## kappa-phase BHf9Mo4
r2SCAN results
states at Fermi level with spin-orbit coupling: 0.58 per eV per atom

## stibioclaudetite (AsO3Sb) in P21/c, no. 14
r²SCAN+rVV10 shifted to the HSE06 gap results
refractive index at 589 nm (at 62° from c): 2.09
refractive index at 589 nm (along b): 2.14
refractive index at 589 nm (at 25° from a): 2.17

## OPdSc3 in I4/mcm, no. 140
r2SCAN results
density: 5.22 g/cm³

## CuRh4Ta3 in Pmma, no. 51
r2SCAN results
mean interband ε2 from 800 to 2500 nm: 57

## As4Ca2MgRh3 in P-4m2, no. 115
r2SCAN results
volume: 18.8 Å³/atom

## Cs3KTl2Br6 in C2/m
r²SCAN+rVV10 results
mean electron effective mass: 0.63 m_e

## Rb2MgSnS4 in I-4, 119Sn Mössbauer spectrum
r²SCAN+rVV10 results
isomer shift against CaSnO3 or SnO2 (Sn): 1.26 mm/s
quadrupole splitting (Sn): -0.49 mm/s
field gradient Vzz (Sn): 5.87 ×10²¹ V/m²
field gradient's asymmetry (Sn): 0.00

## Fe5O24P6W in P1, no. 1
r²SCAN+U results
electron density of states mass: 14 m_e
effective density of conduction states at 300 K: 1.3e+21 per cm³
distance to the next conduction band of its spin: 0.00 eV
distance to the conduction bottom of the other spin: 0.21 eV
hole density of states mass: 16 m_e
effective density of valence states at 300 K: 1.6e+21 per cm³